Calculated properties

Crystal, Space group, Case, Theory, Remark, Result
hexagonal SnW₂NbS₈, P6̄m2, "neutral S vacancy (site 4 of 4), 36-atom cell", rev-vdW-DF2, "doubtful: the cells may differ in a second way, such as a distortion that only some of them made, so their differences needn't come from the stated change", "avg. 1NN radial relaxation around the defect (+ outward, − inward) -0.121 Å; greatest distance moved by any host atom 1.740 Å"
monoclinic Nb₂ScYO₈, P2, "neutral antisite Y on the Nb sublattice (6-fold site), 24-atom cell", PBEsol, -, total spin magnetic moment of the cell 2 μ_B; largest atomic spin magnetic moment 0.250 μ_B
Be2Zn3S4Se, R3m, "neutral S vacancy (site 4 of 4), 40-atom cell", r2SCAN, -, "avg. 1NN radial relaxation around the defect (+ outward, − inward) -0.222 Å; greatest distance moved by any host atom 0.401 Å"
K2HgO2, I4/mmm, "(110) surface, 8.3 Å film", PBEsol, -, γ_surf 0.19 J/m^2